Calculated properties

HSE06+D3(BJ) gives C7H8Se (space group P21) a calculated E$_{gap}$ of 4.22 eV.